First-principles data

LaFe8Sc15S32 in R-3m by r²SCAN (remark: the magnetic order is undecided) → net moment 0.00 μB/atom
zirconium tribromide (ZrBr$_3$) in Fddd by r2SCAN+rVV10 → net moment 0.00 μB/atom
Mg-Pt-Zn compound Mg$_6$Pt$_5$Zn in P2/m by r²SCAN → net moment 0.00 μB/atom
KLiBa$_2$Th$_4$CO$_3$F$_{12}$ in Cmmm by r2SCAN+rVV10 → net moment 0.00 μB/atom